According to rev-vdW-DF2, an ordered monolayer of the phosphonic acid C12H27O3P (R-PO(OH)2 → RPO3H* + ½ H2, R = dodecyl) on adsorbate-free ZrN(100) (3.82 molecules per nm², 2 per cell) (remark: this kind of calculation missed its lab check) has a monolayer thickness (top atom of the uncoated surface to top atom of the molecules, excluding H) of 13.6 Å.
At the HSE06 ΔSCF on r2SCAN+rVV10 geometries level, a surface N atom (bonded to 3 Si; 2.0 Å below the adsorbate-free surface's top heavy atom; N-Si 1.74 to 1.76 Å) beside intact adsorbed Hf(NMe2)4 on clean β-Si₃N₄(10-10) slab (coverage 0.76 per nm²) (remark: its lab check passed, but had no case like this; at best metastable, as a reacted form is lower; a bond of the surface opens) shows a binding energy Eb of the nitrogen 1s level with respect to the vacuum level of the surface without adsorbates (calibrated to one measured line) of 403.09 eV and a N 1s CLS relative to the substrate component of -0.50 eV.
At the DFT-r2SCAN level, a Co interstitial in α-quartz GeO₂ (in the lowest form on its migration path) (remark: a rival form or path lies close; not checked against measurements) shows a charge-state +2 relaxation volume, Fermi level pinned to the valence band edge of 7.5 Å3 and a relaxation volume at charge +2, Fermi level at the bottom of the conduction band of 20.9 Å3.
According to PBEsol on HSE06 geometries, a complex of a Zr-for-Si substitution and a Hf-for-Si substitution in α-quartz SiO₂ (charge +1, spin 1/2, about C1 symmetry, nucleus: Zr with 6 O at 1.90 to 2.82 Å, part of the defect, 2.19 Å from the atom with the most spin) has a quadrupolar coupling constant of ⁹¹Zr of -62.2 MHz and a Voronoi spin population of the atom of -0.016 electrons.
According to HSE06 on r2SCAN+rVV10 geometries, Sc/H co-substituted polar orthorhombic Hf₀.₅Zr₀.₅O₂, Sc at 3.12% of the cation sublattice and H at 1.56% of the anion sublattice (stress-free, one quasi-random Zr16Hf15ScO63H cell, uniform polarization reversal through the tetragonal structure) (remark: not checked against measurements) has a barrier height for polarization switching of 57.6 meV per formula unit.
According to DFT-r2SCAN, the Cl-Cl pair (Cl off-centre on a vacant Ru site) in Ru (P63/mmc) (96-site supercell, 4.21 Å apart, on lattice sites 4.27 Å apart, sharing no host neighbours, each Cl beside 3 Ru) has a shortest of the 2 different Cl off-centering distances d_off of 0.57 Å and an off-center displacement of Cl (higher of 2 different values) of 0.63 Å.
According to RPBE, a lone Pt adatom at a step of Au(100) whose edge runs along a close-packed row (remark: the same calculation in r2SCAN+rVV10 missed its lab check on metal adatoms; the adatom is metastable, as it's lower once it enters or rearranges the surface) has a ΔE_ads at the bottom of the step, from the free atom (negative for exothermic adsorption) of -3.936 eV.
At the RPBE//rev-vdW-DF2 level, Rh(CH2CHCH2)(CO)2 adsorbed on Si-terminated MnP-type RhSi(011) (axes b < a < c) precovered with 7.6 CH3 per nm² (1.58 nm² cell) (remark: the search may have missed a lower arrangement of the layer; a rough estimate, and no saddle; the path's top lies elsewhere) shows an energy barrier for the molecule to penetrate the adlayer, relative to the gas phase of 2.71 eV.
At the DFT-r2SCAN level, an O atom (bonded to 2 Ga and 2 Zn; 3.17 Å from the defect) at an O vacancy with one H 2.2 Å away (charge -1; as H on metal; the missing O was bonded to 2 Ga and 1 Zn; the metals nearest to the vacant site are Ga at 1.6 Å, Ga at 1.6 Å, Zn at 2.1 Å, Ga at 3.2 Å and Zn at 3.4 Å) in amorphous InGaZnO4 (cooled at 3 K/ps) (remark: such values missed their lab check; a learned potential made the glass; metals trap two of the electrons, and in HSE06 such forms are almost never as stable as charge +1) shows a C_Q(¹⁷O) of 3.14 MHz and an electric-field-gradient (EFG) asymmetry η of 0.51.
At the HISS level, O-site N complexed with added H near the boundary between amorphous Al₂O₃ and the (001) face of bixbyite In₂O₃ (2.5 Å into the bixbyite In2O3 from interface 1) (remark: one site in one model; one charge is only metastable; the passivant doesn't stay bonded at the defect; includes a wider rearrangement of the stack; an unsure charge correction; its depth differs with its charge; the same calculation in HSE06 missed its lab check) shows a charge-transition level (+4/+3) above the valence band edge of bixbyite In₂O₃ of 3.60 eV.
At the HISS + one-dimensional multiphonon theory with HSE06 coupling level, a Fe-for-Sn substitution in rutile SnO₂ (P4₂/mnm, #136) (net spin 4 μB at charge 0 and 5 μB at charge -1) (remark: from an extrapolated curve; other routes probably dominate; such values missed their lab check badly, and real capture can be far faster) shows a direct NMP hole capture cross section, 300 K, charge state -1 of 2.2e-17 cm².
At the LAK on r2SCAN geometries level, an O atom (bonded to 4 In at 2.07 to 2.36 Å) in amorphous InZnO_x (In/Zn = 5/1) (defect-free, quenched sample 4) (remark: such values missed their lab check; a learned potential made the glass) shows a C_Q(¹⁷O) of 1.75 MHz.
At the HSE06 on r2SCAN geometries level, an O atom (neighbours Ga at 1.85 Å (which has 3 O), In at 2.15 Å (5 O), In at 2.32 Å (5 O), In at 2.34 Å (5 O); 2.86 Å from the defect) at an O vacancy holding one H (charge 0; as H on metal; the missing O was bonded to 2 In and 2 Zn; nearest metals Zn at 1.8 Å, In at 2.1 Å, Zn at 2.5 Å, In at 2.5 Å and Zn at 3.7 Å) in amorphous In-Ga-Zn oxide (In:Ga:Zn = 3:1:1) (remark: a learned potential made the glass; it may ionize in a larger cell; this form is never the stable one in HSE06) shows a Ns↑ − Ns↓ in the atom's PAW sphere of 0.007 electrons and a p-orbital spin population in the atom's PAW sphere of 0.040 electrons.
At the HSE06 on r2SCAN geometries level, a Zn atom (bonded to 4 O; 3.55 Å from the defect) at an O vacancy with one H 3.9 Å away (charge +1; as H on metal; the missing O was bonded to 3 Ga; the metals nearest to the vacant site are Ga at 1.8 Å, Ga at 2.1 Å, Ga at 2.4 Å, Ga at 2.9 Å and Ga at 3.2 Å) in amorphous GaZnO_x (Ga/Zn = 5/1) (remark: such values missed their lab check; a learned potential made the glass) shows a zinc-67 quadrupolar coupling C_Q of -29.1 MHz.
At the r2SCAN+rVV10 level, polar orthorhombic Hf₀.₅Zr₀.₅O₂ containing Si on 3.12% of cation sites and uncompensated V_O on 3.12% of O sites (stress-free, one quasi-random Zr16Hf15SiO62 cell, uniform polarization reversal through the tetragonal structure) (remark: this method missed its lab check; real films switch at far lower fields) shows an intrinsic Ec from the steepest slope of the path (forward) of 8.5 MV/cm and a theoretical intrinsic coercivity from the steepest slope of the polarization-reversal path, backward of 4.9 MV/cm.
At the DFT-PBEsol level, one monolayer of PbSnSe₂ in the SnS structure type, oriented with Sn,Se above and Pb,Se below (in a form with no polar shift, on its own relaxed lattice) (remark: not checked against measurements) shows a total energy minus that of the polar form of 0.17 meV per 4-atom cell.
According to B3LYP-D4/C-PCM, cleavage of the Si–C bond in Si(OH)₂F-CH₃, a molecular model of low-k organosilicate glass, by aqueous HF + H₃O⁺ (3 further explicit waters, etchant at 1 mol/L, its parts already together, associative path) (remark: this method missed its lab check) has a Gibbs free energy increase at 25 °C between the two points that define the ωB97M-V barrier of 165.9 kJ/mol.
According to PBEsol + harmonic transition-state theory on rescaled r2SCAN geometries and vibrations, Nᵢ diffusion in WSi₂ (I4/mmm, #139) (in the fastest direction, within the (001) plane) (remark: not checked against measurements) has a log₁₀[D(100 °C)/(m² s⁻¹)] of -19.1, a log₁₀[D(400 °C)/(m² s⁻¹)] of -13.6, a log₁₀[D(800 °C)/(m² s⁻¹)] of -11.1, an Arrhenius activation energy Ea of diffusion at 400 °C of 0.90 eV and a log10 of the diffusion pre-exponential factor D0 (m²/s) at 400 °C of -6.9.
According to optB86b-vdW on r2SCAN geometries, dissolved Ga in WN (Pm-3m) (rich limits set by the pure elements or spontaneous vacancies, ignoring other compounds) (remark: not checked against measurements) has an equilibrium interstitial diffusion activation energy Q in the W-rich limit, measured from its lowest-energy site of 5.24 eV and an equilibrium interstitial diffusion activation energy Q in the N-rich limit, measured from its lowest-energy site of 5.24 eV.
At the HSE06 on r2SCAN+rVV10 geometries level, AlN:Ga,La (8.33 and 8.33 cat%, respectively), layered hexagonal structure with the layers fixed flat (stress-free, one quasi-random Al40Ga4La4N48 cell) (remark: not checked against measurements) shows a VBM position with the wurtzite VBM as zero, anion-aligned of 0.32 eV and an E_CBM − E_CBM(wurtzite), aligned at the anions of 0.07 eV.
According to ωB97M-V//ωB97X-D3(BJ), the gas-phase ion-pair formation e⁻ + Te(SMe)2 → Te(SMe)⁻ + SMe⁺ (rearranged) + e⁻ (remark: not checked against measurements) has a thermochemical threshold Eth(0 K) of 8.03 eV.
According to harmonic transition-state theory on RPBE//rev-vdW-DF2, the reaction Co(tmeda)Cl2* → Co(CH3N(CH2)CH2CH2N(CH3)CH3)Cl2* + H* on Si-terminated CoSi2(111) (tmeda: tetramethylethylenediamine) (remark: the barrier may be far too high, as the path may not begin at the reactant's lowest pose) has a log10 of the forward rate constant in s⁻¹ at 200 °C of 3.2, a log10 of the forward rate constant in s⁻¹ at 300 °C of 5.1 and a log10 of the forward rate constant in s⁻¹ at 400 °C of 6.4.
According to transition-state theory on r2SCAN+rVV10, the reaction H2 → H* + H* (dissociative adsorption) on clean (111) surface of Al (1.10 nm² cell) (remark: this method missed its lab check on barriers) has a log10 of the rate in s⁻¹ per unoccupied site for gas-phase reactant at 1 Torr crossing the barrier at 100 °C of -8.0, a log10 of the rate in s⁻¹ per unoccupied site for gas-phase reactant at 1 Torr crossing the barrier at 200 °C of -5.4, a log10 of the rate in s⁻¹ per unoccupied site for gas-phase reactant at 1 Torr crossing the barrier at 300 °C of -3.7 and a log10 of the rate in s⁻¹ per unoccupied site for gas-phase reactant at 1 Torr crossing the barrier at 400 °C of -2.5.
At the HSE06 on r2SCAN+rVV10 geometries level, hexagonal 2H-MoSe₂ (P63/mmc) with Mo sites 4.17% occupied by Hf (6.7×10²⁰ dopants/cm³) (bulk layered crystal, periodic array of neutral dopants, at the undoped r2SCAN+rVV10 lattice, no spin-orbit coupling) (remark: not checked against measurements; its carriers are neither clearly free nor bound) shows an energy of the conduction-band valley on the K→H line at 0.25 of its length relative to the CB minimum, undoped host of 0.170 eV, a variation with doping of Ec − E_CBM for the valley at 0.25 of the way from K to H of 0.012 eV and a valence-band maximum minus the K valence-valley energy, undoped host of 0.272 eV.
At the DFT-HSE06 level, tetragonal (P42/nmc) ZrO₂ with N on 1.56% and Cl on 1.56% of the anion sites (stress-free, Zr32O62NCl cell) (remark: not checked against measurements; the tetragonal cell is distorted, and is tetragonal only on average) shows a calculated VBM–CBM gap (counting any defect levels) of 5.3 eV.
According to r2SCAN+rVV10//rev-vdW-DF2, the reaction Ni(CO)4* → Ni(CO)3* + CO* on Ni-terminated δ-Ni2Si(100) (axes b < a < c) precovered with 5.7 CH3 per nm² (1.05 nm² cell) (remark: the same calculation in rev-vdW-DF2 missed its lab check on clean surfaces' barriers; the layer rearranges into a higher form than its reference, and a lower one may exist; the saddle is mainly another motion than the bond's breaking) has a TS energy vs. gas-phase reactant of -1.23 eV.
At the RPBE level, interstitial Br in Co (Fm-3m) (ferromagnetic, another low site, Br takes a site of Co and pushes that atom out, Br next to 9 Co, host Co displaced off the lattice sites, 0.48 Å from the nearest ideal Co site) shows a lowest of the three local vibrational mode energies of Br (host atoms fixed) of 16 meV, a second-lowest of the three local vibrational mode energies of Br (host atoms fixed) of 18 meV and a ħω_max of the three Br modes (fixed host) of 26 meV.
At the DFT-HSE06 level, a complex of a N-for-O substitution and a F-for-O substitution in m-ZrO₂ (charge +1, spin 1/2, on the O site with 3 Zr at a mean 2.09 Å and the O site with 3 Zr at a mean 2.09 Å, about C1 symmetry, nucleus: Zr with 5 O at 2.05 to 2.22 Å, 1 N at 2.13 Å and 1 F at 2.35 Å, 2.13 Å from the atom with the most spin) (remark: this charge is never the stable one; the isotropic part is numerically unsure by about 3 MHz; the isotropic part lacks core polarization) shows a ⁹¹Zr isotropic hyperfine coupling constant of 14.7 MHz.
According to r2SCAN+rVV10 on r2SCAN geometries, an extra W atom in porous OSG (SiCOH) with CH3:Si = 2:3 (charge 0, mean over cells' lowest sites) (remark: not checked against measurements; the glass is a bond-switching model) has an insertion energy relative to bulk W of 5.26 eV and a solution energy relative to an isolated W atom of -3.09 eV.
At the rev-vdW-DF2 level, the band of the antisymmetric deformation of CH3 bonded to Si (6 modes per cell) at the reacting site after the step O-H* + SiMe3(NMe2) → O-SiMe3* + HNMe2 on Ge(100)-(2×1) with 0.5 ML OH and 0.5 ML H (one of each on every dimer, OH all on one side of the row) (1.3 nm² cell) (remark: not checked against measurements; the product may have lower forms) shows an IR band intensity per simulation cell (electric field along the surface normal) of 5.9 km/mol.
According to DD-r2SCAN, an Au-for-Ti substitution in rutile TiO₂ (net spin 1 μB at charge 0 and 0 μB at charge -1, in a metastable form at charge 0 and -1) (remark: one charge is never the lowest (negative U); depends on the cell's size; the host also self-traps holes; a lower state was found; from an extrapolated curve; such barriers missed their lab check, and real ones can be far lower) has a classical barrier to hole trapping by the defect in charge state -1, from configuration-coordinate curves of 0.24 eV.
At the transition-state theory on rev-vdW-DF2 with r2SCAN+rVV10's prefactor level, an individual titanium atom on a bare (0001)-oriented alpha-Al₂O₃ substrate (remark: the same calculation in r2SCAN+rVV10 missed its lab check on barriers) shows a single-path hopping rate in the most favorable direction at 25 °C of 0.00025 s⁻¹, a single-path hopping rate in the most favorable direction at 100 °C of 0.50 s⁻¹, a single-path hopping rate in the most favorable direction at 250 °C of 2900 s⁻¹ and a single-path hopping rate in the most favorable direction at 400 °C of 360000 s⁻¹.